Simulation summary

formula; symmetry; case; functional; longitudinal modulus, as AMSET was given it [GPa]
2H-WTe2; P63/mmc; temperature: 600, bands: hse06, carriers: electrons, doping: 19; strained cells' stresses (r2SCAN+D4); 78
ordered Ga0.5Al0.5Sb; P-4m2; temperature: 300, bands: hse06, carriers: electrons, doping: 19; strained cells' stresses (r2SCAN+rVV10); 101
BiInSe (bismuth indium selenide); Pnma; temperature: 600, bands: hse06, carriers: electrons, doping: 19; strained cells' stresses (r2SCAN+rVV10); 52
ruthenium ditelluride (RuTe2); Pa-3; temperature: 600, bands: hse06, carriers: holes, doping: 21; strained cells' stresses (r2SCAN); 234